* C14 Nb2Co3Si: PET-OMat-S (machine-learned potential) volume 12.9 Å³/atom
* Nb3VTe8 (P-6m2): PBEsol+DMFT largest lasting moment of a d shell in the paramagnet 0.906 μB, largest instantaneous moment of a d shell 2.080 μB, mass enhancement of the quasiparticles 1.413
* Hf2Al2C3 (C2/m): RPA@r²SCAN energy of formation -0.47 eV/atom
* As4Te3 (R-3m): TM (remark: doubtful: it includes the strain energy of another functional's geometry) energy of formation 0.02 eV/atom
* V2Ni (I4/mcm): mBEEF theoretical band gap 0.00 eV
* CoPd3Sn4 (P-3m1), on the lattice of CoCu3Sn4: r²SCAN bulk modulus 169 GPa
* Ag2PtI3Br (Amm2): PBEsol volume 29.2 Å³/atom
* stannite Cu2HgSiTe4 (I-42m), at 4 GPa: r²SCAN volume 26.3 Å³/atom
* Ti6CrCo5 (Cmmm): MACE-MPA-0 (machine-learned potential) bulk modulus 172 GPa
* UCr4C4 (I4/m): HSE06 density of states within about 0.2 eV of the Fermi level 0.435 states/eV per atom
* ordered Mg0.2Zn0.8Se (I4/mmm): HSE06 (remark: doubtful: it includes the strain energy of another functional's geometry) energy of formation -0.71 eV/atom
* ordered Rb0.5K0.5CO (Cmcm), -1.5% uniaxial strain parallel to [010]: LDA mean electron mass 0.63 m_e
* C18H16N4O2 (P-1), P = 2 GPa: HSE06+D3(BJ) (remark: doubtful) hole mass (harmonic mean over directions) 3.362 m_e
* Co2B3 (P63/mmc): r²SCAN bulk modulus 276 GPa
* ZrSeHBr (R3m): r²SCAN+D3(BJ) mean electron mass 0.78 m_e
* Ge6PbTe8 (R-3): LDA (remark: doubtful: it includes the strain energy of another functional's geometry) energy of formation 0.02 eV/atom
* NaCdCl3 (R-3), using the NaCdBr3 cell parameters: HLE17 (remark: doubtful) hole mass (harmonic mean over directions) 4.240 m_e
* MnCo3Te2Se2 (Cmm2): PBEsol volume 18.9 Å³/atom
* C3NH5Br, atomically thin sheet: HSEsol theoretical smallest direct gap 5.284 eV
* Mo4C3 (R-3m): r²SCAN+SOC energy of formation 0.00 eV/atom
* Au3InBi (P3m1), ε_biax = +3% in the (0001) plane: OFR2 density of states within about 0.2 eV of the Fermi level 0.343 states/eV per atom, mean in-plane stress, positive in tension 2.858 GPa
* C2N2O6S2 (C2/c), P = 1.5 GPa: HSE06+D3(BJ) volume 12.0 Å³/atom
* Pd6SbTe2 (I4mm), -0.5% biaxial strain in the (001) plane: PET-OMAD-S (machine-learned potential) volume 18.6 Å³/atom
* PtMnO2 (R-3m): SevenNet-0 (machine-learned potential) (remark: without LO-TO splitting) top optical phonon 570 cm-1